Task: estimate the PBE result for Cl substituting for O (site 1 of 6) in Ba3Sr3P4O16 [C2/m] (1 in 16) (remark: doubtful: it includes the strain energy of another functional's geometry).
Answer: substitution energy 4.14 eV

Q: What does LDA give for In substituting for Ga (site 1 of 6) in Ga6PAs5 [P3m1] (1 in 18) (remark: doubtful: it includes the strain energy of another functional's geometry)?
A: The substitution energy is 0.25 eV.

Task: estimate the PBE result for a carbon substitutional on nitrogen in AlZr2N MAX phase (on 1 of 8 sublattice sites).
Answer: substitution energy 1.40 eV

Task: estimate the LAK result for a barium substitutional on lanthanum in lanthanum vanadium germanide (LaVGe3) [P6_3/mmc] (on 1 of 6 sublattice sites) (remark: doubtful: it includes the strain energy of another functional's geometry).
Answer: substitution energy 1.30 eV

Q: What does AM05 give for Se substituting for S in Zr2CS MAX phase [P63/mmc] (1 in 8) (remark: doubtful: it includes the strain energy of another functional's geometry)?
A: The substitution energy is 0.65 eV.

Task: estimate the PBE result for F substituting for O in IrO2 [P42/mnm] (1 in 16).
Answer: substitution energy 0.35 eV

Task: estimate the PET-OMat-S (machine-learned potential) result for an antimony substitutional on silicon (site 2 of 6) in SnGeSi3 [R3m] (on 1 of 18 sublattice sites).
Answer: substitution energy 0.56 eV

Task: estimate the optB88-vdW result for Y substituting for Hf in HfTaS3Se [P3m1] (1 in 4) (remark: doubtful: it includes the strain energy of another functional's geometry).
Answer: substitution energy 0.18 eV